- BaCuCrF7 (space group C2): r2SCAN+U energy offset ΔE to the next same-spin valence band 0.00 eV
- cotunnite-type CaH2 (space group Pnma): GW (G0W0 from r2SCAN) computed energy gap 5.27 eV
- YSc2CuAl3Ge2 (space group Amm2): DFT (r2SCAN) volume-normalized absorption cross section of a small nanosphere in water (400–700 nm) 13 μm²/μm³, volume-normalized absorption cross section of a small nanosphere in water (700–1350 nm) 3.9 μm²/μm³
- SiTe<sub>3</sub> (space group Pnma): r2SCAN+rVV10 mean net atomic charge of Si from Bader analysis 0.82 e, mean net atomic charge of Te from Bader analysis -0.27 e
- RhPd<sub>2</sub>Ga<sub>3</sub> (space group P4/mmm): DFT (r2SCAN) R at λ = 450 nm 40 %, R at λ = 550 nm 48 %, R at λ = 633 nm 58 %, R at λ = 650 nm 59 %
- AsP (space group C2/m): r2SCAN+rVV10 resistivity–mean free path product along the worst axis 390 ×10⁻¹⁶ Ω m²
- Rb<sub>3</sub>Sr<sub>2</sub>CaCl<sub>9</sub> (space group P-3m1): r2SCAN+rVV10 in-plane (ab) electron effective mass 0.46 mₑ, electron effective mass along the c axis 0.45 mₑ
- ordered Mg<sub>0.5</sub>Zn<sub>0.5</sub>TeO<sub>3</sub> (space group C2/c): r2SCAN shifted to the HSE06 gap refractive index for 589 nm light polarised parallel to the b-axis 1.98, refractive index at 589 nm in a direction 31° from the a axis 2.01, refractive index at 56° from [001] at a wavelength of 589 nm 2.12
- RbOCN (space group Ima2): hybrid DFT (HSE06) computed energy gap 6.16 eV
- C<sub>3</sub>H<sub>9</sub>SBr (space group P2<sub>1</sub>/m): r2SCAN+rVV10 shifted to the HSE06 gap long-wavelength index of refraction 1.71, optical permittivity ε<sub>opt</sub> 2.92, refractive index at a wavelength of 589 nm 1.74, double refraction at long wavelengths 0.059, double refraction for 589 nm light 0.066, Abbe value 39
- C<sub>10</sub>H<sub>30</sub>N<sub>4</sub>NiO<sub>6</sub> (space group P-1): r2SCAN+rVV10 2p-projected electron count per N site in the occupied bands 4.0, N 2p-band center vs. VBM (occupied states) -6.07 eV, 1s-projected electron count per H site in the occupied bands 0.6, H 1s-band center vs. VBM (occupied states) -6.58 eV, 3d-projected electron count per Ni site in the occupied bands 8.3, Ni 3d-band center vs. VBM (occupied states) -1.69 eV
- Y<sub>5</sub>IrCu<sub>4</sub> (space group P4/mmm): DFT (r2SCAN) bulk elastic modulus 82 GPa